HSE06+D3(BJ) predicts that C4H10Br2CuN10 in P-1 has a computed band gap of 3.0 eV.
LDA predicts that SnO in Pca21 has a hole mass (harmonic mean over directions) of 0.988 m_e.
PBEsol predicts that LaPo in Fm-3m has a volume of 35 Å³/atom.
rVV10 predicts that C4Br4S3 in P-1 has a bulk modulus of 15 GPa.
PBEsol gives Cs2MgSnS4 in I-42m a bulk modulus of 24 GPa.
MACE-MPA-0 (machine-learned potential) gives ScMn2 in Fd-3m a shear modulus (Hill average) of 43.15 GPa, a Young's modulus (Hill average) of 117.7 GPa, an elastic constant C11 of 195.7 GPa, an elastic constant C12 of 118.5 GPa, an elastic constant C44 of 46.49 GPa and a Poisson's ratio (Hill average) of 0.364.
SOGGA gives Cr2Co3Ir3 in Fmmm (+0.75% uniaxial strain along [100]) (remark: doubtful) a magnetic moment of 0.1 μB/atom.
HSE06 gives SnTa2TiO8 in P2/m (external pressure of 7.5 GPa) a largest spin moment on one atom of 0.887 μB.
PBEsol gives YCo2Sb2 in I4/mmm a lowest optical phonon at the zone centre (negative if imaginary) of 68.83 cm⁻¹.
r2SCAN gives Cs2InH5 in P4/mmm (-1% uniaxial strain along [110]) a volume of 22 Å³/atom.
PBEsol predicts that Ga6PAs5 in C2 (under uniaxial strain of +3% in the [100] direction) has an electron effective mass of 0.03 m_e.
SevenNet-l3i5 (machine-learned potential) gives V3NbNi2 in P4/mmm a volume of 13 Å³/atom.
r2SCAN+D3(BJ) gives In7GaSe4S4 in P3m1 (external pressure of 0.5 GPa) a computed band gap of 1.0 eV.
r2SCAN gives Ba5In in P4/mmm (+2% uniaxial strain along [100]) a computed band gap of 0.0 eV.
PBEsol predicts that Ta3MoC4 in R-3m has a volume of 11 Å³/atom.
HSE06 gives Au3AgIn3Sb2 in I-4m2 a computed band gap of 0.0 eV.